{"compound": "Pd4Ti3Zn4", "space_group": "Immm", "method": "r2SCAN", "mean Bader basin volume (Ti) [Å³]": 10.3, "mean Bader basin volume (Pd) [Å³]": 19.2, "mean Bader basin volume (Zn) [Å³]": 13.8}
{"compound": "AuBiZr6", "space_group": "Pm-3", "method": "r2SCAN", "mean Bader basin volume (Zr) [Å³]": 19.0, "mean Bader basin volume (Au) [Å³]": 30.4, "mean Bader basin volume (Bi) [Å³]": 30.9}
{"compound": "Ag3As2InO8", "space_group": "C2/m", "method": "r2SCAN", "mean Bader basin volume (Ag) [Å³]": 18.7, "mean Bader basin volume (In) [Å³]": 11.4, "mean Bader basin volume (As) [Å³]": 7.5, "mean Bader basin volume (O) [Å³]": 13.2}
{"compound": "K3NdBi2Se6", "space_group": "C2/m", "method": "r²SCAN+rVV10", "mean Bader basin volume (K) [Å³]": 21.5, "mean Bader basin volume (Nd) [Å³]": 20.2, "mean Bader basin volume (Bi) [Å³]": 23.8, "mean Bader basin volume (Se) [Å³]": 38.2}
{"compound": "Cr2Si2U", "space_group": "I4/mmm", "method": "r2SCAN", "mean Bader basin volume (U) [Å³]": 21.1, "mean Bader basin volume (Cr) [Å³]": 12.9, "mean Bader basin volume (Si) [Å³]": 19.0}
{"compound": "MnO6PaSr2", "space_group": "I4/mmm", "method": "r²SCAN+U", "mean Bader basin volume (Sr) [Å³]": 17.7, "mean Bader basin volume (Mn) [Å³]": 7.6, "mean Bader basin volume (Pa) [Å³]": 14.8, "mean Bader basin volume (O) [Å³]": 14.2}
{"compound": "Cl6IrK", "space_group": "F-43m", "method": "r²SCAN+rVV10", "mean Bader basin volume (K) [Å³]": 20.6, "mean Bader basin volume (Ir) [Å³]": 13.4, "mean Bader basin volume (Cl) [Å³]": 28.6}
{"compound": "AlS8Zr4", "space_group": "F-43m", "method": "r2SCAN", "mean Bader basin volume (Al) [Å³]": 5.8, "mean Bader basin volume (Zr) [Å³]": 13.1, "mean Bader basin volume (S) [Å³]": 28.0}
{"compound": "Sr3MnAs3", "space_group": "Pnma", "method": "r²SCAN+rVV10", "mean Bader basin volume (Sr) [Å³]": 20.3, "mean Bader basin volume (Mn) [Å³]": 15.7, "mean Bader basin volume (As) [Å³]": 39.5}
{"compound": "CaGeSr", "space_group": "Pnma", "method": "r2SCAN", "mean Bader basin volume (Sr) [Å³]": 23.1, "mean Bader basin volume (Ca) [Å³]": 16.4, "mean Bader basin volume (Ge) [Å³]": 52.1}
{"compound": "PrBi", "space_group": "P4/mmm", "method": "r²SCAN+rVV10", "mean Bader basin volume (Pr) [Å³]": 24.2, "mean Bader basin volume (Bi) [Å³]": 37.7}
{"compound": "In6La11Si4", "space_group": "I4/mmm", "method": "r2SCAN", "mean Bader basin volume (La) [Å³]": 25.7, "mean Bader basin volume (In) [Å³]": 35.0, "mean Bader basin volume (Si) [Å³]": 34.6}